Simulation summary

r²SCAN+rVV10 predicts that AcBr3 (actinium bromide) (space group P6_3/m, hexagonal) has a formation energy per atom of -2.4 eV atom⁻¹.
r²SCAN+rVV10 predicts that KOs2O5(OH) (space group Cc, monoclinic) has a formation energy per atom of -1.3 eV atom⁻¹.
rev-vdW-DF2 predicts that ordered In0.5Ga0.5S (space group P-6m2, hexagonal) has a formation energy per atom of -0.6 eV atom⁻¹.
HSEsol gives Rb2CuInBr6 (rubidium copper indium bromide) (space group P2_1, monoclinic) a formation energy per atom of -1.3 eV atom⁻¹.